Simulation summary

formula & symmetry & case & theory & remark & result \\
\hline
La$_2$O$_7$Zr$_2$ & #227 & H incorporated on the O sublattice ($\mathrm{H_{O}}$) (next to 4 La), 1 in every 28 substituted & r2SCAN+rVV10 & - & total spin moment per cell 1 μ_B; maximum site-projected spin moment 0.064 μ_B \\
Cs5Nb2S4Br9 & Immm & neutral Nb vacancy, 40-atom cell & r2SCAN & - & total spin moment per cell 1 μ_B; maximum site-projected spin moment 0.343 μ_B \\
SrCuTaS4 & P21/m & Mg substituting for Cu, 1 in 4 & PBEsol & doubtful: it relaxed to a cell whose proportions differ from the given one's by over 8% & total spin moment per cell 1 μ_B; maximum site-projected spin moment 0.209 μ_B \\
Br$_2$H$_{12}$Sr$_7$ & #174 & Te incorporated on the Br sublattice ($\mathrm{Te_{Br}}$) (23-fold site), 1 in every 4 substituted & PBEsol & doubtful & total spin moment per cell 0.400 μ_B; maximum site-projected spin moment 0.142 μ_B \\
alpha-Ga$_2$O$_3$ & #167 & Pt incorporated on the Ga sublattice ($\mathrm{Pt_{Ga}}$), 1 in every 16 substituted & PBEsol+SOC & - & total spin moment per cell 0.909 μ_B; maximum site-projected spin moment 0.515 μ_B; max. abs. orbital moment on a single atom 0.143 μ_B \\
BrCl$_3$CuFe & #1 & neutral missing Br atom ($\mathrm{v_{Br}}$), supercell of 24 atoms & PBEsol & doubtful & total spin moment per cell 0.111 μ_B; maximum site-projected spin moment 3.516 μ_B \\
AgCu2PS4 & I-42m & Mn substituting for Cu, 1 in 8 & PBEsol+SOC & - & total spin moment per cell 3.998 μ_B; maximum site-projected spin moment 3.547 μ_B; max. abs. orbital moment on a single atom 0.031 μ_B \\
CrSe$_4$Te$_2$W$_2$ & #156 & Bi incorporated on the Se sublattice ($\mathrm{Bi_{Se}}$) (site 1 of 4), 1 in every 16 substituted & r2SCAN+rVV10 & doubtful: the moment doesn't fit the electron count, so bands are partly filled on this k-mesh & total spin moment per cell 11.14 μ_B; maximum site-projected spin moment 3.098 μ_B \\
In2AlAs3 & P63mc & Cd substituting for In (site 1 of 2), 1 in 16 & r2SCAN & doubtful: the moment doesn't fit the electron count, so bands are partly filled on this k-mesh & total spin moment per cell 0.546 μ_B; maximum site-projected spin moment 0.068 μ_B \\
C$_4$LaN$_8$RbSi & #82 & neutral missing C atom ($\mathrm{v_{C}}$), supercell of 30 atoms & PBEsol & - & total spin moment per cell 2 μ_B; maximum site-projected spin moment 0.597 μ_B \\
Ag$_2$K$_2$Te$_4$Zr & #21 & vanadium incorporated on the Zr sublattice, 1 in every 4 substituted & r2SCAN+rVV10 & - & total spin moment per cell 1 μ_B; maximum site-projected spin moment 1.334 μ_B \\
Ga$_3$In$_3$S$_2$Se$_4$ & #156 & neutral missing Ga atom ($\mathrm{v_{Ga}}$) (site 2 of 3), supercell of 36 atoms & LDA & doubtful & total spin moment per cell 0.000 μ_B; maximum site-projected spin moment 0.000 μ_B \\